Meep, on r2SCAN gives beta-zirconium in No. 229 a wire-grid extinction ratio at 193 nm of 8.2 dB and a wire-grid transmittance at 193 nm of 26 %.
Meep, on r2SCAN gives Sc2SiTe in No. 166 a wire-grid extinction ratio at 193 nm of 19.8 dB and a wire-grid transmittance at 193 nm of 28 %.